{"compound": "anatase titanium(IV) oxide", "space_group": "I41/amd", "system": "substitutional Pb on the Ti site, chemical potentials referenced to the elemental phases", "method": "HSE06", "remark": "a hybrid suits this metal reservoir poorly; not checked against measurements", "formation energy with the Fermi level at midgap [eV]": 8.29, "most stable charge state with the Fermi level at midgap [e]": 0.00, "formation energy at the VBM for charge state 0 [eV]": 8.29}
{"compound": "ordered Ga0.125Al0.875N", "space_group": "Cm", "system": "substitutional Bi on the Ga site, atomically ordered alloy", "method": "HSE06", "shortest Bi–N separation, defect charge +2 [angstrom]": 2.06, "Δr(Bi) from the lattice site, q = +2 [angstrom]": 0.02, "shortest Bi–N separation, defect charge +1 [angstrom]": 2.15, "Δr(Bi) from the lattice site, q = +1 [angstrom]": 0.02, "shortest Bi–N separation, defect charge 0 [angstrom]": 2.21, "Δr(Bi) from the lattice site, q = 0 [angstrom]": 0.08}
{"compound": "gaseous Co(allyl)(CO)3", "system": "name: (allyl)tricarbonylcobalt", "method": "binary-encounter-Bethe (BEB) theory on Hartree-Fock orbitals with an ωB97M-V threshold", "remark": "not checked against measurements; its ionization threshold is unsure; Hartree-Fock's electronic state may differ from DFT's", "total electron-impact ionization cross section at 8 eV [Å²]": 0.104, "total electron-impact ionization cross section at 10 eV [Å²]": 0.537, "total electron-impact ionization cross section at 12 eV [Å²]": 1.06, "total electron-impact ionization cross section at 15 eV [Å²]": 2.01, "total electron-impact ionization cross section at 20 eV [Å²]": 4.46, "total electron-impact ionization cross section at 30 eV [Å²]": 9.68}
{"compound": "Mg-doped, O-deficient tetragonal Hf0.5Zr0.5O2 (P42/nmc) with Mg on 3.12% of cation sites and compensating vacancies on 1.56% of O sites", "system": "film constrained in plane to the (001) net of the polar phase, biaxially strained by -1%, own lowest-energy orientation, alloy modeled by one Zr16Hf15MgO63 SQS", "method": "r²SCAN+rVV10", "effective coordination number around Mg": 5.1, "mean bond length around Mg [angstrom]": 2.093, "effective coordination number around Hf": 6.6, "mean bond length around Hf [angstrom]": 2.130, "effective coordination number around Zr": 6.7, "mean bond length around Zr [angstrom]": 2.150}
{"compound": "unsupported (101) nanosheet comprising 7 cationic layers of m-HfO2 (P21/c)", "system": "no adsorbates", "method": "HSE06 on r²SCAN+rVV10 geometries", "remark": "not checked against measurements; the k-mesh can miss a band edge", "E_vac − E_VBM averaged over both surfaces [eV]": 7.18, "electron affinity E_vac − EC (avg. of both sides) [eV]": 1.60, "theoretical bandgap energy (counting any surface states) [eV]": 5.58}
{"compound": "aqueous Si(OSiH3)F2-OSiH3 + H2PO4⁻ reaction (Si–O cleavage, SiO2 cluster model)", "system": "3 additional explicit H₂O, etchant at 1 mol L⁻¹, associative reaction path", "method": "LC-ωPBE-D3(BJ)/SMD//B3LYP-D4", "remark": "this method missed its lab check; in ωB97M-V/SMD it lies below a neighboring minimum, so is no barrier from that side", "free energy of the Si–O bond-forming transition state TS1 relative to the isolated reactants at 25 °C [kJ/mol]": 20.7, "TS3 free energy referenced to the free reactants (H transfer, 25 °C) [kJ/mol]": 29.2, "Gibbs free energy of the fourth transition state (H transfer) relative to the separated reactants at 25 °C [kJ/mol]": 25.5}
{"compound": "α-aluminum(III) oxide", "system": "substitutional C on the O site, most stable configuration of each charge state", "method": "HSE06", "remark": "the supercell may bias an open shell's anisotropy; not checked against measurements", "ε(0/-1) − E_VBM at ΔV/V = -1.5% (hydrostatic) [eV]": 3.794, "ε(0/-1) − E_VBM at ΔV/V = +1.5% (hydrostatic) [eV]": 3.717, "defect level E(0/-1) − Ev, (001) biaxial strain of -2% [eV]": 3.893, "defect level E(0/-1) − Ev, (001) biaxial strain of +2% [eV]": 3.423, "CTL (0/-1) from the valence band edge at -1% strain, [100] uniaxial loading, most favourable orientation [eV]": 3.793, "CTL (0/-1) from the valence band edge at +1% strain, [100] uniaxial loading, most favourable orientation [eV]": 3.691}
{"compound": "In-Ga-Zn oxide (amorphous, 3:1:2 metal atomic ratio)", "system": "O atom (bonded to 2 In and 2 Ga; to 3 In and 1 Ga without the defect; 2.94 Å from the defect) at interstitial H (charge -1; as a hydroxyl; nearest metals Zn at 2.2 Å, In at 2.4 Å, In at 2.6 Å, In at 2.7 Å and Ga at 3.0 Å)", "method": "LAK on r²SCAN geometries", "remark": "such values missed their lab check; a learned potential made the glass; metals trap two of the electrons, and in HSE06 such forms are almost never as stable as charge +1", "¹⁷O NMR quadrupolar coupling parameter C_Q [MHz]": 4.30}
{"compound": "Ru(0001) fully covered with fcc-site H", "system": "O atom (in C3H7O; bonded to C, and to 3 Ru of the surface) of reacted acetone (turned into C3H7O (with H from the slab, on Ru)), adsorbed at a surface density of 0.99 × 10¹⁴ per cm²", "method": "r²SCAN ΔSCF on r²SCAN+rVV10 geometries", "remark": "not checked against measurements; other products may be lower", "core-level O 1s binding-energy shift (relative to O bonded to C in gaseous acetone, after adding the adsorbate-free surface's work function) [eV]": -1.62, "initial-state part of the O 1s shift (relative to O bonded to C in gaseous acetone, after adding the adsorbate-free surface's work function) [eV]": 2.45, "final-state (screening) part of the O 1s shift (relative to O bonded to C in gaseous acetone, after adding the adsorbate-free surface's work function) [eV]": -4.07}
{"compound": "scandium ruthenium silicide Sc2RuSi2", "space_group": "C2/m", "system": "r²SCAN geometry, b < c < a setting", "method": "r²SCAN + spin-orbit coupling + Boltzmann transport with a constant relaxation time", "remark": "the same calculation in r2SCAN missed its lab check on Hall coefficients for a constant mean free path; a component's sign depends on the scattering that is assumed; so anisotropic that a polycrystal's value can lie far from the mean", "ordinary Hall coefficient R0 in the weak-field limit at 295 K, averaged over directions (negative for electron-like carriers) [×10⁻¹⁰ m³/C]": 6.93}
{"compound": "wurtzite zinc monoxide", "space_group": "P63mc", "system": "substitutional S on the O site, direction-averaged, at a neutral defect density of 1e20 cm^-3", "method": "HSE06 (partly with r²SCAN force constants) + T-matrix and Boltzmann transport", "remark": "the same calculation in r2SCAN missed its lab check", "relative decrease in lattice thermal conductivity κL at 300 K [%]": 18, "Δ(1/κ) at 300 K [m K/kW]": 4.2}
{"compound": "amorphous WO3 with 4.1 OH per nm² (a model of tungsten's native oxide)", "system": "reaction O-H* + HfCl4 → O-HfCl3* + HCl at a full inhibitor layer of acetic acid (bound by AcOH + OH* → C2H3O2* + H2O; 3.4 per nm²), less one molecule per cell,, 1.46 nm² cell", "method": "r²SCAN+rVV10", "remark": "one patch of a glass that a learned potential made", "Bader charge on the reacting H atom in the transition state [e]": 0.42, "Bader charge on the reacting Hf atom in the transition state [e]": 2.56, "Bader charge on the reacting Cl atom in the transition state [e]": -0.39}